When the complex formed by a nitrogen interstitial defect and oxygen-site fluorine (Nᵢ–F_O) in baddeleyite-type HfO₂ is calculated with PBE0 (remark: F_O–N_i(-2) can rearrange into a lower defect; F_O–N_i can rearrange into a lower defect; N_i(-3) can rearrange into a lower defect; the host may rearrange around N_i(-3); N_i can rearrange into a lower defect), the binding energy (positive if they attract) (F_O(+1) + N_i(-3) → F_O–N_i(-2)) is 1.49 eV.